PBEsol on r²SCAN geometries run on Bi on Zr's site in amorphous Zr41Si11N48, mean over sites (remark: not checked against measurements; a learned potential made the glass; some hops end in hardly any well; other atoms move most in some hops; sites were chosen for an easy hop of the host's atom) finished: energy barrier for hopping into an adjacent Zr vacancy = 0.80 eV